Simulation summary

[r2SCAN+rVV10] single Cu adatom on Cu(111) with 1.5% in-plane biaxial compression (remark: not checked against measurements): Ed (hopping, easiest direction) = 0.051 eV